DFT results

crystal & space group & theory & remark & average Ge-site bond length (4 nearest neighbors) [Å] \\
\hline
GeSnO2 & P21/m & DFT-PBEsol & - & 2.059 \\
GeSiO4 & P63 & DFT-PBE & doubtful & 1.746 \\